Calculated properties

Task: estimate the RPBE on r2SCAN geometries result for Ti migration by the vacancy mechanism in NbB2 (space group P6/mmm) (on Nb's site, paired with a vacancy of Nb) (remark: not checked against measurements; activation energies built on it missed their lab check).
Answer: activation energy for migration within the (001) plane 5.94 eV, Em (3D), upper bound 8.13 eV and highest saddle-point energy for solute jumps, relative to the most stable solute–vacancy pair 4.94 eV

Task: estimate the ωB97M-V/SMD//B3LYP-D4 result for aqueous-phase Si–H scission by HF₂⁻ in the SiH(SiH₃)₂-H cluster model of Si (1 further explicit water, etchant at 1 mol/L, associative path) (remark: this method missed its lab check; no saddle was found, so a constrained structure stands in for it; with so few waters the separated reactants lie too high, so the etchant seems too reactive).
Answer: electronic energy of the second transition state (Si–H bond breaking with hydrogen transfer) with respect to the isolated reactants 41.7 kJ mol⁻¹

Q: What does HSE06 give for a vacancy on an N site with O incorporated, near the interface of SiO₂ on Si₃N₄ (distance from interface 1 into the amorphous Si₃N₄: 0.7 Å) (remark: one site in one model; this method missed its lab check)?
A: The E(+1/-1) − EV, with EV of amorphous Si₃N₄ is 3.28 eV.

Task: estimate the r2SCAN ΔSCF on r2SCAN+rVV10 geometries result for an F atom (in F4S, which has no bond to the surface; bonded to S; accepting an H bond from O; one of 2 alike) of reacted SF6 (split into F4S (with no bond to the surface) and 2 × F (on Si)) on Si₀.₅Ge₀.₅(100) with Si–OH and Ge–H on every dimer, alternating sides along the dimer row (surface concentration Γ = 0.82 nm⁻²) (remark: not checked against measurements; one random arrangement of the alloy; other products may be lower).
Answer: initial-state contribution to the F 1s core-level shift relative to F bonded to S in gas-phase SF₆ -2.15 eV

Task: estimate the HSE06 result for the (Ga_Hf–Y_Hf) defect complex in ordered Hf₀.₅Zr₀.₅O₂ (space group Pc, #7) (polar orthorhombic phase, Hf and Zr in alternate (001) planes, charge -1, spin 1/2, about C1 symmetry, nucleus: O with 1 Hf at 2.05 Å, 1 Ga at 2.10 Å, 1 Zr at 2.19 Å and 1 O at 2.33 Å, 2.33 Å from the atom with the most spin) (remark: a lower, rearranged state exists).
Answer: oxygen-17 hyperfine interaction tensor eigenvalue closest to zero -6.09 MHz, ¹⁷O A-tensor eigenvalue of intermediate magnitude -7.15 MHz, ¹⁷O principal hyperfine coupling constant (largest in magnitude) -145 MHz and core-polarisation term of the isotropic ¹⁷O HFCC 39.3 MHz

Task: estimate the r2SCAN+rVV10//rev-vdW-DF2 result for the reaction iPr-amd* → CH3CH(CH3)NCCH3* + CH3CH(CH3)N* on Ni/Si-terminated NiSi(010) (axes b < a < c) (iPr-amd: N,N'-diisopropylacetamidinate) (remark: the same calculation in rev-vdW-DF2 missed its lab check).
Answer: activation energy from the adsorbed reactant 0.81 eV

Q: What does HISS give for N on C's site next to a vacancy of C in 4H-SiC (space group P63mc) (on the hexagonal site of C and the quasi-cubic site of C, net spin 0 μB at charge +1 and 1 μB at charge 0, in a metastable form at charge +1)?
A: The mass-weighted atomic displacement between the relaxed +1 and 0 charge states is 1.65 amu^½ Å and the ΔR_max between charge states +1 and 0 is 0.22 Å.

Q: What does rev-vdW-DF2//r2SCAN+rVV10 give for hexafluorobutadiene adsorbed on bare In0.5Ga0.5As(110) (undissociated, 0.69 molecules/nm²) (remark: the same calculation in r2SCAN+rVV10 missed its lab check; the alloy is an ordered stand-in)?
A: The energy of adsorption, negative when adsorption is favorable is -0.96 eV.

Q: What does r2SCAN on HSE06 geometries give for Mo_Ga in monoclinic Ga₂O₃ (charge +2, spin 1/2, on the Ga site with 6 O at a mean 2.00 Å, about Cs symmetry, nucleus: O with 1 Mo at 1.91 Å and 2 Ga at 1.93 Å, 1.91 Å from the atom with the most spin) (remark: in a test radical the isotropic part was over 25% off the all-electron value)?
A: The ¹⁷O isotropic hyperfine coupling constant is 3.48 MHz and the anisotropic part b of the ¹⁷O hyperfine interaction (A∥ = a_iso + 2b) is 2.04 MHz.

Task: estimate the HSE06 result for the (F_O–F_O) defect complex in m-ZrO₂ (charge +1, spin 1/2, on the O site with 3 Zr at a mean 2.09 Å and the O site with 3 Zr at a mean 2.09 Å, about C1 symmetry, nucleus: F with 3 Zr at 2.15 to 2.29 Å, part of the defect, 2.21 Å from the atom with the most spin) (remark: in a test radical the isotropic part was over 25% off the all-electron value).
Answer: ¹⁹F isotropic hfc constant 5.26 MHz and ¹⁹F axial hyperfine parameter (A∥ − a_iso)/2 24.4 MHz

Task: estimate the HSE06 result for the (F_O–Hᵢ) defect complex in theta-Al₂O₃ (charge +1, spin 1/2, on the O site with 3 Al at a mean 1.83 Å, about C1 symmetry, nucleus: O with 4 Al at 1.82 to 2.02 Å, 2.3 Å from the atom with the most spin) (remark: this charge is never the stable one).
Answer: local p-channel spin population (PAW-sphere projection) 0.016 electrons

Task: estimate the r2SCAN-D4//ωB97X-D3(BJ) result for the product complex of the gas-phase protolysis WBr4F + HF → WBr3F2 + HBr (doublet) (remark: not checked against measurements; strong spin-orbit coupling is left out).
Answer: 298 K enthalpy referenced to the isolated reactants -56.0 kJ mol⁻¹

Q: What does r²SCAN give for a Zn atom (bonded to 4 O; 2.36 Å from the defect) at an O vacancy holding one H (charge -1; as H on metal; the missing O was bonded to 1 In and 2 Zn; nearest metals Zn at 1.6 Å, Zn at 1.8 Å, In at 1.8 Å, In at 2.8 Å and Zn at 2.8 Å) in In-Ga-Zn oxide (amorphous, 1:1:4 metal atomic ratio) (remark: such values missed their lab check; a learned potential made the glass; metals trap two of the electrons, and in HSE06 such forms are almost never as stable as charge +1)?
A: The QCC C_Q for Zn-67 is -31.0 MHz and the η (EFG) is 0.68.

Q: What does r²SCAN give for an O atom (bonded to 2 In and 1 Ga; 2.46 Å from the defect) at interstitial H (charge -1; as H on metal; nearest metals In at 1.8 Å, Ga at 1.9 Å, Ga at 2.6 Å, In at 2.7 Å and Ga at 3.2 Å) in amorphous In-Ga oxide (In:Ga = 1:2) (remark: such values missed their lab check; a learned potential made the glass; usually not the lowest form at this charge)?
A: The NQCC C_Q for ¹⁷O is 4.37 MHz and the η (EFG) is 0.40.

Task: estimate the r2SCAN+rVV10 result for the band of the rock of CH3 bonded to Si (the 3rd highest in wavenumber of 3 such; one mode per cell) at the reacting site after the step O-H* + SiMe3(NMe2) → O-SiMe3* + HNMe2 on hydroxylated wurtzite ZnO(0001), with 5.6 bridging OH per nm² (1.1 nm² cell) (remark: such values missed their lab check in r2SCAN+rVV10; the slab has an unscreened polarization field; the product may have lower forms).
Answer: wave number (harmonic) 653 cm^-1 and harmonic band position after H → D exchange 490 cm^-1

Task: estimate the optB88-vdW//rev-vdW-DF2 result for HCHO on Ir(111) at an initial Cp coverage of 1.9 nm⁻² (A = 1.61 nm²) (remark: the same calculation in rev-vdW-DF2 missed its lab check on clean surfaces; an adsorbed state may be short-lived; the layer has a lower arrangement that the search missed; the clean surface's cell may differ in width).
Answer: adsorption energy difference from the bare surface (positive if weaker) 0.02 eV

Q: What does a collision-limit estimate on r2SCAN-D4//PBE0-D3(BJ) give for the gas-phase reaction NbF5(PH3) → NbF5 + PH3 (remark: not checked against measurements)?
A: The log₁₀ of the upper-bound high-pressure-limit rate coefficient in s⁻¹ at 200 °C is 11.7, the log₁₀ of the upper-bound high-pressure-limit rate coefficient in s⁻¹ at 300 °C is 12.5 and the log₁₀ of the upper-bound high-pressure-limit rate coefficient in s⁻¹ at 400 °C is 13.1.

Q: What does HISS give for V_O near the a-ZrO₂/a-Al₂O₃ interface (0.6 Å from interface 1 in a-ZrO₂, coordinated by 3 Zr) (remark: one site in one model; not converged with the cell's size; a lower structure may be missing; the same calculation in HSE06 missed its lab check)?
A: The effective correlation energy U_eff at charge state +1 is 0.07 eV.

Q: What does optB88-vdW on rev-vdW-DF2 geometries give for an ordered monolayer of the silanetriol C8H20O3Si (O-H* + R-Si(OH)3 → O-Si(OH)2R* + H2O, R = octyl) on Si(111), with one OH on each top Si atom (3.91 molecules per square nanometre, with 2 in the computational cell) (remark: this kind of calculation missed its lab check; such changes were mostly too negative; the silanes aren't cross-linked)?
A: The work function shift ΔΦ on coating (vacuum-level step, excluding band bending) is 0.56 eV.

Task: estimate the r2SCAN+rVV10//rev-vdW-DF2 result for the reaction Ni(EtCp)2* + H* → Ni(EtCp)* + EtCpH* on Al-terminated NiAl(100) (EtCpH: 1-ethylcyclopentadiene) (remark: the same calculation in rev-vdW-DF2 missed its lab check; the path may rise further; only an estimate, as no saddle converged).
Answer: Ea relative to separately adsorbed reactants 1.01 eV

Task: estimate the DLPNO-CCSD(T)/CBS//B3LYP-D4 plus ωB97M-V/SMD solvation result for Si(CH₃)(OH)₂–CH₃ + F⁻(aq) (Si–C cleavage, low-k OSG cluster model) (with 3 extra explicit water molecules and 1 M etchant, via an associative route) (remark: this method missed its lab check; the change with temperature is unreliable).
Answer: log10 k (Eyring, per bond, k in s⁻¹, 80 °C, 1 M etchant) -13.7

Task: estimate the DD-PBE0 on HSE06 geometries result for Cᵢ in Ge (at the measured lattice, charge +1, spin 1/2, about C2v symmetry, nucleus: Ge with 1 C at 1.86 Å and 2 Ge at 2.39 Å, 1.86 Å from the atom with the most spin) (remark: the isotropic part lacks core polarization).
Answer: ⁷³Ge isotropic HF parameter a 10.1 MHz and anisotropic ⁷³Ge hyperfine coupling constant b (A∥ = a + 2b) 0.31 MHz

Q: What does r2SCAN+rVV10 give for the reaction Si-O + HCl → Si-Cl + H-O of one molecule with one Si-O bond in Hf₂Si₂O₅N₂ in the amorphous state (at one 1.58 Å bond picked for a low transition state, with the attacked Si bonded to 4 O, and the leaving O to 1 Si and 1 Hf at an angle of 139° to the bond, before the molecule comes) (remark: a learned potential made the glass)?
A: The net Bader charge of the silicon atom under attack is 3.24 e and the Bader effective charge of the departing O atom is -1.50 e.

Task: estimate the r2SCAN+rVV10 with HSE06 band edges result for Sb_S in ordered GeSe₀.₂₅S₀.₇₅ (space group P1̄, #2) (ordered alloy, Wyckoff position 2i, coordinated by 3 Ge at an average distance of 2.44 Å) (remark: this method missed its lab check).
Answer: (-/+) level relative to the valence band maximum 0.29 eV and (-/+) level's depth below the conduction band minimum 1.32 eV

Task: estimate the rev-vdW-DF2//r2SCAN+rVV10 result for the reaction N-Ta(NtBu)(NEt2)2* + H → N-Ta(NtBu)(NEt2)* + HNEt2 (ligand's removal by a hydrogen atom; following N-H* + Ta(NtBu)(NEt2)3 → N-Ta(NtBu)(NEt2)2* + HNEt2; the grafted Ta is bonded to one N of the surface) on θ-TaN(0001) terminated by a full layer of NH at the sites of the next N layer (surface supercell of 0.89 nm²) (remark: not checked against measurements; its electronic state is in doubt).
Answer: adsorption energy before reaction (negative if bound) -1.21 eV, energy change on going from the separated reactants to the separated products -2.34 eV, overall reaction energy at the best site found, separated reactants to separated products -2.37 eV, product-complex energy relative to the separated reactants (products adsorbed, not yet desorbed) -3.11 eV and energy needed to release the adsorbed product into the gas phase 0.77 eV

Task: estimate the harmonic transition-state theory on r2SCAN+rVV10//rev-vdW-DF2 result for the decomposition of surface-bound RuOF₄ to surface-bound RuF₄ and O on Ru(0001) with 4.9 coadsorbed C₂H₅ per nm² (A = 1.02 nm²) (remark: the same calculation in rev-vdW-DF2 missed its lab check on clean surfaces' barriers; the layer has a lower arrangement that the search missed; the saddle has no imaginary mode on a rigid slab; the search may have missed a lower arrangement of the layer; any barrier to entering the layer is left out; may be too fast, as any rise to the separated fragments isn't counted).
Answer: log10 γ (reaction probability per gas-phase collision with the surface, no blocking by the layer, 300 °C) 0.0

Task: estimate the r2SCAN ΔSCF on r2SCAN+rVV10 geometries result for a Hf atom (bonded to 3 N and 5 C, and to F of the surface) of intact adsorbed HfCp(NMe2)3 on a-HfO₂ with F coverage of 6.7 nm⁻² (surface concentration Γ = 0.84 nm⁻²) (remark: its lab check passed, but had no case like this; one small patch, and a learned potential made the glass; the surface is metastable, as it has a lower form; its calibration, in a metal, may not carry over; less sure for a transition metal in a compound).
Answer: Hf 4f7/2 core-level binding energy (CLBE, from the surface's pre-adsorption vacuum level, aligned to one measured peak) 22.08 eV

Q: What does optB86b-vdW on r2SCAN geometries give for K migration by the vacancy mechanism in Ta2AlC (space group P63/mmc) (on Al's site, paired with a vacancy of Al) (remark: the same calculation in r2SCAN missed its lab check)?
A: The Q at fixed vacancy concentration is 0.52 eV.

Q: What does HSE06 on r2SCAN geometries give for an O atom (bonded to 3 Ga; 3.06 Å from the defect) at an O vacancy holding one H (charge +1; as H on metal; the missing O was bonded to 1 In and 2 Ga; nearest metals Ga at 2.0 Å, In at 2.1 Å, Ga at 3.0 Å, Ga at 3.1 Å and Ga at 3.6 Å) in amorphous In-Ga oxide (In:Ga = 1:5) (remark: such values missed their lab check; a learned potential made the glass)?
A: The NQCC C_Q for ¹⁷O is 4.78 MHz.

Task: estimate the rev-vdW-DF2//r2SCAN+rVV10 result for the reaction I(g) → I(surface) on TiSi₂(C54)(001), rearranged from the bare surface, at 3.8 adsorbed I per nm² (cell area 1.57 nm²) (remark: not checked against measurements; a rebuilt layer, which a real surface needn't reach; r2SCAN+rVV10's magnetism here may be an artefact).
Answer: average reaction energy from zero to this coverage -3.10 eV

Task: estimate the r²SCAN result for an O atom (bonded to 4 Zn; 2.98 Å from the defect) at interstitial H (charge -1; as H on metal; nearest metals Zn at 1.6 Å, Zn at 1.7 Å, Zn at 3.1 Å, Zn at 3.5 Å and Ga at 3.5 Å) in a-Ga-Zn-O (cation ratio Ga:Zn = 1:5) (remark: not checked against measurements; a learned potential made the glass; usually not the lowest form at this charge; includes a lasting rearrangement of the glass; without the cell's charged background, about 0.2 eV higher per unit of positive charge; with the core hole its sign may differ).
Answer: initial-state O 1s core-level binding energy shift relative to the O average in the defect-free film -0.14 eV and O 1s binding energy shift without final-state effects, relative to the same atom in the absence of the defect -0.28 eV

Q: What does r2SCAN+rVV10//rev-vdW-DF2 give for the decomposition of CH₂CCH* into CHCCH* and H* over the Mo/Si-terminated (110) facet of MoSi₂ in its tetragonal phase (remark: not checked against measurements)?
A: The ΔE_rxn (species adsorbed separately) is 0.34 eV.